Computed values

BaBeSnO4 [Cm] / r²SCAN+D3(BJ)-ATM / computed minimum direct energy gap 3.401 eV
rhombohedral magnesium cyanamide [R-3m], under an applied pressure of 4 GPa / HSE06@PBE / computed minimum direct energy gap 5.980 eV
tetragonal strontium orthogermanate [I4/mmm] / HSE06 / computed minimum direct energy gap 5.020 eV
cubic magnesium silicide [Fm-3m], +2% strain along [111], no Poisson relaxation / WC (remark: doubtful: the gap is so narrow that the bands may be crossed or inverted) / computed minimum direct energy gap 1.633 eV; vs experimental value: unstrained Mg2Si (Fm-3m): smallest direct gap = 2.17 eV